Computed values

PET-OMAD-S (machine-learned potential) predicts that ordered Sc0.5In0.5N (P3m1) has a B0 of 139 GPa.
PBE+D3(BJ) gives In2SSe2 (P-3m1) a B0 of 34 GPa.